formula, symmetry, method, bulk modulus B_0 [GPa]
Hg4SSe3, P-4m2, PBEsol, 54